First-principles data

| formula | space group | system | functional | result |
|---|---|---|---|---|
| TiGeO4 | C2/c | Zr-for-Ti substitution (ZrTi), 1 out of 4 | r2SCAN meta-GGA | unit-cell parameter a 6.708 Å; lattice parameter b 10.38 Å; c 4.745 Å; mean dopant-site bond length (CN = 8) 2.187 Å; atomic volume change ΔΩ/Ω0 2.662 % |
| Zr2TiN3 | Immm | - | DFT (PBEsol) | unit-cell parameter a 3.144 Å; lattice parameter b 4.457 Å; c 9.419 Å; ρ 6.853 g/cc; average nearest-neighbor distance 2.196 Å; shortest interatomic distance 2.179 Å |
| AgCuGa2Se4 (silver copper gallium selenide) | I-4 | - | DFT (PBEsol) | unit-cell parameter a 5.727 Å; c 11.17 Å |
| Ba2ZrSnO6 (barium zirconium tin oxide) | Fm-3m | - | DFT-LDA | unit-cell parameter a 8.255 Å; ρ 6.855 g/cc; average nearest-neighbor distance 2.231 Å; mean separation ⟨d⟩ between barium and its 12 closest neighbors 2.919 Å |
| AgAl3 intermetallic | C2/m | Pb-for-Al substitution (PbAl) (next to 4 Ag and 8 Al), 1 out of 27 | DFT (PBE) | unit-cell parameter a 9.720 Å; lattice parameter b 2.901 Å; c 4.996 Å; mean dopant-site bond length (CN = 12) 3.035 Å; atomic volume change ΔΩ/Ω0 2.623 % |
| Ta2WMoS8 | P1 | P substituting for S (site 2 of 8), 1 in 16 | PBE+D3(BJ) | unit-cell parameter a 3.237 Å; lattice parameter b 5.604 Å; c 12.37 Å; mean dopant-site bond length (CN = 3) 2.450 Å; atomic volume change ΔΩ/Ω0 -0.553 % |
| Ge5Sn | I-4m2 | - | DFT (PBE) | unit-cell parameter a 4.178 Å; c 17.80 Å |
| Fe5CoPt2Ni2 intermetallic | Pmm2 | Cu-for-Fe substitution (CuFe) (next to 4 Co, 4 Fe and 4 Pt), with 20% copper | DFT (PBEsol) | unit-cell parameter a 2.603 Å; lattice parameter b 3.531 Å; c 12.98 Å; mean dopant-site bond length (CN = 12) 2.579 Å; atomic volume change ΔΩ/Ω0 0.067 % |
| PtZnSn2 intermetallic | P-3m1 | - | DFT (PBE) | unit-cell parameter a 4.398 Å; c 5.223 Å |
| Pt4GeSi3 | P2_1/m | Ag-for-Pt substitution (AgPt) (next to 2 Ge, 4 Pt and 4 Si), with 12.5% silver | r2SCAN meta-GGA | unit-cell parameter a 8.328 Å; lattice parameter b 3.632 Å; c 8.322 Å; mean dopant-site bond length (CN = 10) 2.763 Å; atomic volume change ΔΩ/Ω0 1.641 % |
| Ni2AgSn | Fm-3m | - | DFT (PBEsol) | unit-cell parameter a 6.088 Å; ρ 10.13 g/cc; average nearest-neighbor distance 2.636 Å; shortest interatomic distance 2.636 Å |
| TaFePtNi intermetallic | P4mm | Pd-for-Pt substitution (PdPt), with 12.5% palladium | DFT (PBE) | unit-cell parameter a 2.773 Å; c 7.357 Å; mean dopant-site bond length (CN = 12) 2.776 Å; atomic volume change ΔΩ/Ω0 -0.035 % |
| La2ScAlO6 (lanthanum scandium aluminum oxide) | I4/m | - | DFT (PBEsol) | unit-cell parameter a 5.494 Å; c 7.852 Å; ρ 6.246 g/cc; average nearest-neighbor distance 2.030 Å; mean separation ⟨d⟩ between lanthanum and its 8 closest neighbors 2.609 Å |
| In2Ga2SSe3 | P3m1 | Pb-for-In substitution (PbIn) (next to 1 Ga and 3 S), with 12.5% lead | PBE+D3(BJ) | unit-cell parameter a 3.882 Å; c 16.36 Å; mean dopant-site bond length (CN = 4) 2.725 Å; atomic volume change ΔΩ/Ω0 1.881 % |
| Mg17La2 | P63/mmc | Zn substituting for Mg (12-fold site), 1 in 34 | DFT (PBE) | unit-cell parameter a 10.33 Å; c 10.10 Å; mean dopant-site bond length (CN = 12) 3.184 Å; atomic volume change ΔΩ/Ω0 -1.169 % |
| InGaSb2 (indium gallium antimonide) | Cm | - | DFT (PBEsol) | unit-cell parameter a 7.732 Å; lattice parameter b 4.463 Å; c 7.759 Å; ρ 5.628 g/cc; average nearest-neighbor distance 2.693 Å; mean separation ⟨d⟩ between antimony and its 4 closest neighbors 2.739 Å |